| Formula | Symmetry | System | Method | Remark | Result |
|---|---|---|---|---|---|
| indium gallium zinc oxide | P2/m | oxygen–hafnium defect pair (O_{i}–Hf_{In}), ordered rows of Ga and Zn, defect charge -1, sites: O (1 × O–Zn 1.98 Å, 3 × O–In 2.15–2.17 Å) and In (6 × In–O 2.15–2.21 Å) | r2SCAN meta-GGA | such values missed their lab check | initial-state O 1s BE shift vs. the perfect crystal (avg. of 2 atoms, 1.3 Å from defect center) -1.74 eV; initial-state O 1s BE shift vs. pristine bulk (one atom, 2.6 Å from defect center) -0.36 eV; initial-state O 1s BE shift vs. pristine bulk (one atom at 2.7 Å from the defect center, lower-valued of 2 distinct environments there) -0.51 eV; initial-state O 1s core-level binding energy shift relative to the pristine crystal for an atom 2.7 Å from the defect center (higher value of 2 inequivalent site types at that distance) -0.37 eV; initial-state O 1s BE shift vs. the perfect crystal (avg. of 2 atoms, 2.8 Å from defect center) -0.46 eV; initial-state O 1s BE shift vs. pristine bulk (one atom, 3.1 Å from defect center) 0.02 eV |
| quartz (silicon(IV) oxide) | P3221 | fluorine–tin defect pair (F_{i}–Sn_{Si}), net charge -1 e | r2SCAN meta-GGA | such values missed their lab check | initial-state O 1s BE shift vs. pristine bulk (one atom, 3.7 Å from defect center) -0.81 eV; initial-state Si 2p BE shift vs. pristine bulk (one atom, 4.1 Å from defect center) -1.13 eV |
| monoclinic hafnium dioxide | P21/c | carbon incorporated on the oxygen sublattice (C_{O}), +4 charge state, on the oxygen site with 3 hafnium neighbors between 2.04 and 2.14 Å | r2SCAN meta-GGA | such values missed their lab check | initial-state O 1s core-level binding energy shift relative to the pristine crystal for an atom 2.9 Å from the defect center (higher value of 2 inequivalent site types at that distance) 0.96 eV; initial-state O 1s BE shift vs. pristine bulk (one atom, 3.2 Å from defect center) 0.81 eV; initial-state O 1s BE shift vs. pristine bulk (one atom, 3.6 Å from defect center) 0.98 eV; initial-state O 1s BE shift vs. pristine bulk (one atom, 3.7 Å from defect center) 0.89 eV; initial-state O 1s BE shift vs. pristine bulk (one atom, 3.8 Å from defect center) 0.84 eV; initial-state O 1s BE shift vs. pristine bulk (one atom, 4.4 Å from defect center) 1.06 eV |
| alpha-Al2O3 | R-3c | Bi on Al's site, charge +2 | r2SCAN meta-GGA | such values missed their lab check | initial-state O 1s BE shift vs. the perfect crystal (avg. of 3 atoms, 2.0 Å from defect center) 2.28 eV; initial-state O 1s BE shift vs. the perfect crystal (avg. of 3 atoms, 2.1 Å from defect center) 1.84 eV; initial-state O 1s BE shift vs. the perfect crystal (avg. of 3 atoms, 3.2 Å from defect center) 0.89 eV |
| m-zirconium oxide | - | oxygen–chlorine defect pair (O_{i}–Cl_{O}), +1 charge state, on the oxygen site with 3 zirconium neighbors between 2.05 and 2.16 Å | r2SCAN meta-GGA | such values missed their lab check | initial-state O 1s BE shift vs. pristine bulk (one atom, 4.3 Å from defect center) 0.40 eV; initial-state O 1s BE shift vs. pristine bulk (one atom, 4.4 Å from defect center) 0.51 eV |
| HfZrO4 | Pc | Al on Hf's site next to a vacancy of O, polar orthorhombic phase, Hf and Zr in alternate (001) planes, charge +1, on the O site with 2 Hf at 2.04 to 2.13 Å and 1 Zr at 2.17 Å | r2SCAN meta-GGA | such values missed their lab check | initial-state O 1s BE shift vs. pristine bulk (one atom, 5.0 Å from defect center) 0.35 eV; initial-state O 1s BE shift vs. pristine bulk (one atom, 5.1 Å from defect center) 0.40 eV |
| bixbyite In2O3 | Ia-3 | N on O's site next to W on In's site, charge +2, on the In site with 6 O at 2.13 to 2.23 Å | r2SCAN meta-GGA | such values missed their lab check | initial-state O 1s core-level binding energy shift relative to the pristine crystal for an atom 3.5 Å from the defect center (higher value of 2 inequivalent site types at that distance) 0.70 eV; initial-state O 1s BE shift vs. pristine bulk (one atom, 3.6 Å from defect center) 0.59 eV; initial-state O 1s BE shift vs. pristine bulk (one atom at 3.7 Å from the defect center, lower-valued of 2 distinct environments there) 0.60 eV; initial-state O 1s core-level binding energy shift relative to the pristine crystal for an atom 3.7 Å from the defect center (higher value of 2 inequivalent site types at that distance) 0.67 eV; initial-state O 1s BE shift vs. pristine bulk (one atom, 3.8 Å from defect center) 0.59 eV |
| wurtzite zinc monoxide | P63mc | lithium–gallium defect pair (Li_{Zn}–Ga_{Zn}), net charge 0 e | r2SCAN meta-GGA | such values missed their lab check | initial-state O 1s BE shift vs. pristine bulk (one atom, 1.1 Å from defect center) 0.02 eV; initial-state O 1s BE shift vs. pristine bulk (one atom, 2.1 Å from defect center) -0.65 eV; initial-state O 1s BE shift vs. the perfect crystal (avg. of 2 atoms, 2.5 Å from defect center) 0.56 eV; initial-state O 1s BE shift vs. the perfect crystal (avg. of 2 atoms, 3.1 Å from defect center) -0.74 eV; initial-state O 1s BE shift vs. pristine bulk (one atom, 3.3 Å from defect center) 0.57 eV |